Computed values

crystal & space group & method & remark & mixing energy relative to CoCu$_5$ and RuCu$_5$ in the Amm2 structure [meV atom⁻¹] \\
\hline
Cu$_{10}$RuCo & Cm & HSE12 & doubtful: the reference from which the result counts may be unsound & 15.39 \\